First-principles data

clean TiN(100) versus amorphous SiO2 with a surface OH density of 4.1 per nm², initial uptake of tricarbonyl(trimethylenemethane)ruthenium after the inhibitor benzenethiol (100 Pa; a layer with a one-molecule gap in each cell wherever it stays), gas-phase precursor at a pressure of 10 Pa by transition-state theory on r²SCAN+rVV10 (no better than guessing on published processes) (remark: this method missed its lab check on sticking probabilities; first steps on ideal surfaces, not a film's selectivity; one patch of a glass that a learned potential made; the reference surface relaxed to a lower form; the slab has a lower form; this approach missed its lab check on selectivity; uptake on TiN(100) is rough) -> log10 of the uptake rate on TiN(100) over that on SiO2 (150 °C) -4.7